* LiMn2O4 [C2/m]: r2SCAN+U m_h* (24° from c*) 1.1 m_0, m_h* (∥ b) 3.5 m_0, hole mass m_h at 4 degrees from [10−1] 20 m_0